{"compound": "a shorted capacitor of wurtzite Al0.67Sc0.33N (0001) between Mo(110) electrodes", "system": "8 cation planes thick, ordered alloy with zigzag chains of the rarer cation, bcc Mo strained to fit the film, single domain, with 1/3 O added for each outermost cation at its top interface", "method": "TASK on r²SCAN+rVV10 geometries", "remark": "not checked against measurements; an interface reacted; such voltages were far off in lab checks, mostly with the wrong sign", "built-in potential difference at zero D field (electron SBH, top minus bottom) [V]": 0.16}
{"compound": "Mo/o-Hf₀.₅Zr₀.₅O₂/Mo stack in short circuit ((001)-oriented Pca2_1 film, (110)-oriented metal)", "system": "8 cation planes thick, ordered alloy, bcc Mo strained to fit the film, abrupt single-domain model, polarization counted from cubic fluorite, with Mg in place of all the outermost cations and 1 O removed for each outermost cation at its top interface", "method": "RPBE on r²SCAN+rVV10 geometries", "remark": "not checked against measurements; such voltages were far off in lab checks, mostly with the wrong sign", "built-in potential difference at zero D field (electron SBH, top minus bottom) [V]": 0.95}
{"compound": "FE Hf₀.₅Zr₀.₅O₂(111) (Pca2_1) between (111)-oriented iridium plates with no voltage across them", "system": "6 cation planes thick, ordered alloy, fcc Ir strained to fit the film, abrupt single-domain model, polarization counted from cubic fluorite, with 1/2 O removed and 1/2 F added for each outermost cation at its top interface", "method": "RPBE on r²SCAN+rVV10 geometries", "remark": "not checked against measurements; such voltages were far off in lab checks, mostly with the wrong sign", "built-in potential difference at zero D field (electron SBH, top minus bottom) [V]": -0.19}
{"compound": "slab of hexagonal wurtzite Al₀.₆₇Sc₀.₃₃N(0001) in contact on both sides with the (0001) surface of short-circuited ruthenium electrodes", "system": "8 cation planes thick, ordered alloy with zigzag chains of the rarer cation, hcp Ru strained to fit the film, abrupt single-domain model, with 1 N added for each outermost cation at its top interface", "method": "RPBE on r²SCAN+rVV10 geometries", "remark": "not checked against measurements; such voltages were far off in lab checks, mostly with the wrong sign", "built-in potential difference at zero D field (electron SBH, top minus bottom) [V]": 0.61}
{"compound": "metal-ferroelectric-metal stack of (001)-oriented P4mm PbTiO₃ and Al(001) electrodes at zero bias", "system": "16 cation layers, TiO₂ below, PbO above, fcc Al lattice-matched to the film, abrupt interfaces, monodomain", "method": "PBEsol on r²SCAN+rVV10 geometries", "remark": "not checked against measurements; carriers spilled into the film in r2SCAN+rVV10, so barriers and fields reflect a pinned band edge, not the interface; an electrode reconstructed; sensitive to the k-mesh; such voltages were far off in lab checks, mostly with the wrong sign", "built-in potential difference at zero D field (electron SBH, top minus bottom) [V]": 0.61}
{"compound": "a shorted capacitor of polar (Pca21) ZrO2 (111) between Ru(0001) electrodes", "system": "6 cation planes thick, hcp Ru strained to fit the film, abrupt single-domain model, polarization counted from cubic fluorite, with 1/2 O removed and 1/2 F added for each outermost cation at its top interface", "method": "LDA on r²SCAN+rVV10 geometries", "remark": "not checked against measurements; such voltages were far off in lab checks, mostly with the wrong sign", "built-in potential difference at zero D field (electron SBH, top minus bottom) [V]": -0.13}
{"compound": "a shorted capacitor of polar (Pca21) ZrO2 (001) between Mo(110) electrodes", "system": "8 cation planes thick, bcc Mo strained to fit the film, abrupt single-domain model, polarization counted from cubic fluorite, with 1/2 O removed for each outermost cation at its top interface", "method": "r²SCAN+rVV10", "remark": "not checked against measurements; such voltages were far off in lab checks, mostly with the wrong sign", "built-in potential difference at zero D field (electron SBH, top minus bottom) [V]": -0.21}
{"compound": "a shorted capacitor of polar (Pca21) Hf0.5Zr0.5O2 (001) between Ti-ended TiN(111) electrodes", "system": "8 cation planes thick, ordered alloy, rock-salt TiN strained to fit the film, single domain, polarization counted from cubic fluorite, with Al in place of all the outermost cations and 1/2 O removed for each outermost cation at its top interface", "method": "PBEsol on r²SCAN+rVV10 geometries", "remark": "not checked against measurements; an interface reacted; such voltages were far off in lab checks, mostly with the wrong sign", "built-in potential difference at zero D field (electron SBH, top minus bottom) [V]": 0.49}
{"compound": "Ru/o-Hf₀.₅Zr₀.₅O₂/Ru stack in short circuit ((111)-oriented Pca2_1 film, (0001)-oriented metal)", "system": "6 cation planes thick, ordered alloy, hcp Ru strained to fit the film, abrupt single-domain model, polarization counted from cubic fluorite, with Al in place of the metal of the electrode's first plane at its top interface", "method": "RPBE on r²SCAN+rVV10 geometries", "remark": "not checked against measurements; such voltages were far off in lab checks, mostly with the wrong sign", "built-in potential difference at zero D field (electron SBH, top minus bottom) [V]": -0.49}
{"compound": "a shorted capacitor of tetragonal (P4mm) PbTiO3 (001) between Cr(001) electrodes", "system": "16 cation planes thick, ending in TiO2 below and PbO above, bcc Cr strained to fit the film, abrupt single-domain model", "method": "r²SCAN+rVV10", "remark": "not checked against measurements; carriers spilled into the film in r2SCAN+rVV10, so barriers and fields reflect a pinned band edge, not the interface; sensitive to the k-mesh; such voltages were far off in lab checks, mostly with the wrong sign", "built-in potential difference at zero D field (electron SBH, top minus bottom) [V]": -0.23}
{"compound": "a shorted capacitor of polar (Pca21) Hf0.5Zr0.5O2 (001) between O-ended RuO2(100) electrodes", "system": "8 cation planes thick, ordered alloy, rutile RuO2 strained to fit the film, abrupt single-domain model, polarization counted from cubic fluorite, with 1/2 N added for each outermost cation at its top interface", "method": "PBEsol on r²SCAN+rVV10 geometries", "remark": "not checked against measurements; sensitive to spin; such voltages were far off in lab checks, mostly with the wrong sign", "built-in potential difference at zero D field (electron SBH, top minus bottom) [V]": 0.60}
{"compound": "parallel-plate capacitor of wurtzite-type Al₀.₆₇Sc₀.₃₃N(0001) with both W(110) plates grounded", "system": "8 cation planes thick, ordered alloy with zigzag chains of the rarer cation, bcc W strained to fit the film, abrupt single-domain model, with 2/3 N added for each outermost cation at its top interface", "method": "TASK on r²SCAN+rVV10 geometries", "remark": "not checked against measurements; an electrode reconstructed; such voltages were far off in lab checks, mostly with the wrong sign", "built-in potential difference at zero D field (electron SBH, top minus bottom) [V]": 0.86}
{"compound": "FE Hf₀.₅Zr₀.₅O₂(111) (Pca2_1) between (111)-oriented platinum plates with no voltage across them", "system": "6 cation planes thick, ordered alloy, fcc Pt strained to fit the film, abrupt single-domain model, polarization counted from cubic fluorite, with 1/2 O added and 1/2 H added for each outermost cation at its top interface", "method": "PBEsol on r²SCAN+rVV10 geometries", "remark": "not checked against measurements; an electrode reconstructed; such voltages were far off in lab checks, mostly with the wrong sign", "built-in potential difference at zero D field (electron SBH, top minus bottom) [V]": 0.40}
{"compound": "ferroelectric orthorhombic (Pca2_1) Hf₀.₅Zr₀.₅O₂(001) sandwiched between RuAl(110) electrodes under short-circuit conditions", "system": "8 cation planes thick, ordered alloy, CsCl-type RuAl strained to fit the film, abrupt single-domain model, polarization counted from cubic fluorite, with 1/2 O added for each outermost cation at its top interface", "method": "RPBE on r²SCAN+rVV10 geometries", "remark": "not checked against measurements; such voltages were far off in lab checks, mostly with the wrong sign", "built-in potential difference at zero D field (electron SBH, top minus bottom) [V]": 0.01}